First-principles data

Crystal  Space group  Case  Functional  Result
FeNiN  No. 123  +1.5% (001) biaxial strain, out-of-plane dimension fixed  GGA-PBE  mean nearest-neighbor separation 1.912 Å; minimum first-shell distance around Ni 1.862 Å; distance from nickel to the furthest atom in its first coordination sphere 1.862 Å
In2CrO6  No. 162  -1.5% [0001] uniaxial strain  GGA-PBEsol  lattice parameter a 5.230 Å; c lattice constant 4.214 Å; mass density 6.281 g/cm³; mean nearest-neighbor separation 1.908 Å; minimum first-shell distance around O 1.837 Å; distance from oxygen to the furthest atom in its first coordination sphere 1.837 Å